Computed values

bare (0001) face of ruthenium, reaction Hf(NO3)4 → HfN4O12* (with its ring open) at a full inhibitor layer of aniline (bound by aniline → C6H6N* + ½ H2; 1.9 per nm²), 1.57 nm² supercell, gas pressure 10 Pa by transition-state theory on r2SCAN+rVV10 (remark: not checked against measurements; from a constrained structure, not a true saddle; with estimated vibrations) -> common logarithm of the net per-site reaction rate in s⁻¹ at 150 °C, competition from other reactions ignored 4.1, common logarithm of the net per-site reaction rate in s⁻¹ at 250 °C, competition from other reactions ignored 4.0, common logarithm of the net per-site reaction rate in s⁻¹ at 350 °C, competition from other reactions ignored 4.0
SiOCH model surface of methylated a-SiO2 (2.8 Si-CH3/nm², 1.4 OH/nm²), reaction O-H* + SiMe2(NMe2)2 → O-SiMe2(NMe2)* + HNMe2 (SiMe2(NMe2)2 = bis(dimethylamino)dimethylsilane), 1.45 nm² supercell, gas pressure 10 Pa by transition-state theory on optB88-vdW//r2SCAN+rVV10 (remark: r2SCAN+rVV10 missed its lab check on sticking probabilities; one patch of a glass that a learned potential made; the slab may have a lower form) -> common logarithm of the net per-site reaction rate in s⁻¹ at 150 °C, competition from other reactions ignored 2.0, common logarithm of the net per-site reaction rate in s⁻¹ at 250 °C, competition from other reactions ignored 1.0, common logarithm of the net per-site reaction rate in s⁻¹ at 350 °C, competition from other reactions ignored 0.3, common logarithm of the net per-site reaction rate in s⁻¹ at 450 °C, competition from other reactions ignored -0.1
bare (111) face of copper, reaction HfCp(NMe2)3 → C11H22HfN3* + H* (by C-H scission; HfCp(NMe2)3 = (cyclopentadienyl)tris(dimethylamido)hafnium) at a full inhibitor layer of trichloro(propyl)silane (bound by Si(nPr)Cl3 → SiC3H7Cl2* + Cl*; 2.0 per nm²), 1.48 nm² supercell, gas pressure 10 Pa by transition-state theory on r2SCAN+rVV10 (remark: not checked against measurements; a product has no bond to the surface, and might desorb; assumes that the H is carried off; the inhibitors move aside, over an unknown barrier; with estimated vibrations) -> common logarithm of the net per-site reaction rate in s⁻¹ at 150 °C, competition from other reactions ignored -2.3, common logarithm of the net per-site reaction rate in s⁻¹ at 250 °C, competition from other reactions ignored -2.3, common logarithm of the net per-site reaction rate in s⁻¹ at 350 °C, competition from other reactions ignored -2.4
a-HfO2 (6.7 OH/nm²), reaction O-H* + MoCl5 → O-MoCl4* + HCl at a full inhibitor layer of aniline (bound by aniline + OH* → C6H6N* + H2O; 4.2 per nm²), less one molecule per cell,, 1.19 nm² supercell, gas pressure 10 Pa by transition-state theory on r2SCAN+rVV10 (remark: not checked against measurements; one patch of a glass that a learned potential made; other bonds change too; with estimated vibrations) -> common logarithm of the net per-site reaction rate in s⁻¹ at 250 °C, competition from other reactions ignored 4.1, common logarithm of the net per-site reaction rate in s⁻¹ at 400 °C, competition from other reactions ignored 4.1, common logarithm of the net per-site reaction rate in s⁻¹ at 550 °C, competition from other reactions ignored 3.8